Within r2SCAN+D3(BJ)-ATM, a neutral C vacancy in orthorhombic CsRbC2 (space group Pnma) (supercell of 32 atoms) is found to have a net spin moment of the cell of 2 μB and a largest spin moment on one atom of 1.582 μB.
A neutral O vacancy (6-fold site) in Na4NpO5 (space group I4/m) (30-atom cell) was studied in r2SCAN, where its net spin moment of the cell equals 5 μB and its largest spin moment on one atom equals 1.960 μB.
Sb on the Mg site in rhombohedral MgSc2MoO6 (space group R3) (1 in every 4 substituted) was studied in r2SCAN, where its net spin moment of the cell equals 9 μB and its largest spin moment on one atom equals 1.719 μB.
Br on the O site in CaO (calcia) (1 in every 16 substituted) was studied in WC (remark: doubtful: the moment doesn't fit the electron count, so bands are partly filled on this k-mesh), where its net spin moment of the cell equals 0.737 μB and its largest spin moment on one atom equals 0.021 μB.
Within LDA, Al substituting for Sn in HfSnS4 (space group P-3m1) (25% Al) (remark: doubtful) is found to have a net spin moment of the cell of 0.444 μB and a largest spin moment on one atom of 0.118 μB.
Within LDA, a neutral Ba vacancy (site 2 of 2) in Ba3HfTi2O9 (space group P-3m1) (30-atom cell) (remark: doubtful: the moment doesn't fit the electron count, so bands are partly filled on this k-mesh) is found to have a net spin moment of the cell of 0.845 μB and a largest spin moment on one atom of 0.103 μB.
Ge on the B site in monoclinic GaAlBN3 (space group P2_1) (1 in every 6 substituted) was studied in PBEsol (remark: doubtful: the cell isn't fully relaxed), where its net spin moment of the cell equals 0.926 μB and its largest spin moment on one atom equals 0.121 μB.
Within PBEsol, a neutral Nb vacancy (8-fold site) in tetragonal Ta3Nb4Fe (space group P4/mmm) (supercell of 32 atoms) (remark: doubtful) is found to have a net spin moment of the cell of 2.195 μB.
A neutral Ir vacancy (site 2 of 4) in tetragonal V2FeIr9 (space group P4/mmm) (supercell of 48 atoms) was studied in PBEsol (remark: not the ground state; doubtful), where its net spin moment of the cell equals 13.46 μB.
Within r2SCAN+rVV10, a neutral Ba vacancy (10-fold site) in orthorhombic Ba2MnS3 (space group Pnma) (supercell of 48 atoms) (remark: not the ground state) is found to have a net spin moment of the cell of 38 μB and a largest spin moment on one atom of 4.274 μB.
Within MGGAC, Er on the Sr site in cubic perovskite strontium metasilicate (25% Er doping) (remark: doubtful) is found to have a net spin moment of the cell of 2.498 μB and a largest spin moment on one atom of 2.437 μB.
K on the Sr site in hexagonal Sr2H3NO6 (space group P-62m) (1 in every 4 substituted) was studied in r2SCAN, where its net spin moment of the cell equals 1 μB and its largest spin moment on one atom equals 0.070 μB.